DFT results

When vacancy-mediated migration of gold in MoC (P-6m2) (on the Mo sublattice, in a pair with one Mo vacancy) is calculated with optB86b-vdW on r2SCAN geometries (remark: the same calculation in r2SCAN missed its lab check), the extrinsic diffusion activation energy (fixed vacancy concentration) is 2.56 eV.

When Ta on Al's site in alpha-Al2O3 (R-3c) (charge +2) is calculated with r2SCAN + T-matrix (remark: not checked against measurements; the defect's scattering is probably a little low; a charged defect's resonance can depend on the cell's size), the lowest resonant phonon-scattering frequency, sharp or broad, from the scattering phase shifts is 3.6 THz.

We ran HSE06 on Hg on Ga's site in beta-Ga2O3 (C2/m) (charge 0, spin 1/2, on the Ga site with 6 O at a mean 2.00 Å, about C1 symmetry, nucleus: Ga with 6 O at 1.94 to 2.04 Å, 3.13 Å from the atom with the most spin) (remark: the isotropic part lacks core polarization) and found that its ⁶⁹Ga isotropic hyperfine coupling is -23.1 MHz and its anisotropic part (A∥ − a_iso)/2 of the ⁶⁹Ga hyperfine interaction is -0.30 MHz.

When an ordered monolayer of the thiol C11H24OS (R-SH → RS* + ½ H2, R = 11-hydroxyundecyl) on bare RuAl(110) (5.32 molecules per nm², 2 per cell) is calculated with rev-vdW-DF2 (remark: this kind of calculation missed its lab check; r2SCAN+rVV10's magnetism here may be an artefact; such tilts were far too large), the average cant angle of the tails, measured from the surface normal is 14 deg.